Computed values

formula, system, functional, remark, "on-site magnetic moment of W in the +1 charge state, integrated over the PAW sphere [Bohr magnetons]"
rutile GeO₂, W_{Ge}, r2SCAN, the spin is unsure; this charge state isn't settled, 0.89